Fe2CoNi3 [P-3m1] by MACE-MPA-0 (machine-learned potential) -> atomic volume 11.3 Å³/atom
Ni₂Au₃CuSn₆ (112̄0) surface [P3̄1m], 10.7 Å slab by r2SCAN -> γ_surf 0.88 J/m2
RbZnI₃ [C2/m] by r2SCAN+D3(BJ)+SOC -> direction-averaged hole mass mh (harmonic mean) 0.937 m_0
ordered PdBiTe₀.₅Se₀.₅ [P2₁] by PBEsol -> atomic volume 23.3 Å³/atom
BaPdGaGe₂ [Fmm2] by BEEF-vdW -> average DOS within approximately ±0.4 eV of the Fermi level 0.392 states/eV per atom
ScCoSn₄ [Fmmm], rhodium dopant on a cobalt site, site fraction 1/4 by optB88-vdW (remark: doubtful: it includes the strain energy of another functional's geometry) -> ΔE_sub -1.05 eV
SnPtSe4 [P-3m1], Bi substituting for Se (site 4 of 4), 1 in 24 by HSE06+D3(BJ) -> average DOS within approximately ±0.4 eV of the Fermi level 0.191 states/eV per atom
beta-CuCNS [R3m], hafnium dopant on a copper site, site fraction 1/8 by r2SCAN -> total magnetization of the cell 3.002 μB
SrRh₂O₆ (112̄0) surface [P3̄1m], 7.8 Å slab by r2SCAN+D3(BJ)-ATM -> average DOS within approximately ±0.2 eV of the Fermi level 0.224 states/eV per atom, spin polarisation in the vicinity of the Fermi level -91.06 %, maximum site-projected spin moment 0.481 μB
Sc14HfTi [Amm2], neutral Sc vacancy (site 1 of 7), 32-atom cell, from the pure elements by optB88-vdW (remark: doubtful: it includes the strain energy of another functional's geometry) -> formation energy 1.79 eV
Sr2GaNbO6 [I4/m], (100) surface, 8.3 Å film by HSE06 -> electron affinity χ 2.43 eV
Pt₃AgCu₈ (001) surface [C2/m], 12.8 Å slab by r2SCAN -> mean nearest-neighbour (NN) spacing 2.560 Å
Ru₃CoNi₂Al₆ [I4/mmm], neutral nickel vacancy, supercell size: 24 atoms, reference: pure elements by LDA (remark: doubtful: it includes the strain energy of another functional's geometry) -> formation energy 2.05 eV
GeSi7 [Pmn21], In substituting for Ge, 1 in 4 by r2SCAN -> calculated gap between the highest occupied and lowest unoccupied levels 0.000 eV
SrAgCu₂ (112̄0) surface [R3m], 6.4 Å slab by r2SCAN -> average DOS within approximately ±0.2 eV of the Fermi level 0.364 states/eV per atom
TiMnS4 [P2/m] by PBEsol+DMFT -> highest long-lived on-site d-electron moment in the paramagnetic (PM) phase 2.930 μB, largest instantaneous d-electron local moment 3.198 μB